First-principles data

According to r2SCAN shifted to the HSE06 gap, double perovskite Ca2ScNbO6 has an E_onset (direct absorption, α = 1/μm) of 5.00 eV, a theoretical excess of the optical onset over the energy gap of 0.09 eV, an E_onset (direct absorption, α = 10/μm) of 5.17 eV, a linear absorption coefficient (direct transitions, 589 nm) of 0.00 per μm and an ideal PCE at 0.5 μm absorber thickness (direct transitions only) of 0.0 %.
At the r2SCAN+U level, Cu2Mn3Sn(PO4)6 (P1, triclinic) shows a saturation magnetization of 0.081 T.
At the r2SCAN meta-GGA level, Ni4RhCu7 (P-1) shows a nearest-neighbour spacing d(Cu–Cu) of 2.47 angstrom, a shortest Ni–Cu bond length of 2.47 angstrom and a shortest Rh–Cu bond length of 2.53 angstrom.
According to r2SCAN meta-GGA, Hf3B2Bi (P63/mmc) has an enthalpy of formation of -0.57 eV/atom.